Computed values

* Co5Ni2Pt5 (space group P-1, #2), (-121)-oriented surface: DFT-r2SCAN work function 5.02 eV
* CuSc7Zr8N16 (space group I4/mmm, #139): DFT-r2SCAN volume 11.7 Å³ per atom
* Ba2RhH6 (space group Fm-3m): DFT-r2SCAN net moment 0.00 μB per atom
* Li2SrO2 (space group Pnma, #62): r²SCAN+U ΔSCF, scaled to measurement estimated energy of Ce³⁺'s lowest 4f-5d absorption 3.00 eV